DFT results

Ag2FCl (R-3m)
functional: PET-MAD-S 1.6 (machine-learned potential)
formation energy: -0.91 eV/atom